- monoclinic P21/c Hf₀.₅Zr₀.₅O₂ with 6.25% cation-site Mg doping and 3.12% of O sites vacant for charge compensation, lattice-matched to the polar phase's (001) plane under +2% biaxial strain, own minimum-energy orientation, cation disorder from a single Hf₁₅Zr₁₅Mg₂O₆₂ SQS: r²SCAN+rVV10 mean Born effective charge of Mg 2.25 e, mean Born effective charge of Hf 5.10 e, mean Born effective charge of Zr 5.17 e, mean Born effective charge of O -2.56 e
- magnesium-doped tetragonal Hf₀.₅Zr₀.₅O₂ (space group P42/nmc) with Mg on 3.12% of its cation sites and compensating vacancies on 1.56% of its O sites, lattice-matched to the polar phase's (001) plane under -2% biaxial strain, own minimum-energy orientation, cation disorder from a single Zr₁₆Hf₁₅MgO₆₃ SQS: r²SCAN+rVV10 mean Born effective charge of Mg 2.29 e, mean Born effective charge of Hf 5.26 e, mean Born effective charge of Zr 5.38 e, mean Born effective charge of O -2.66 e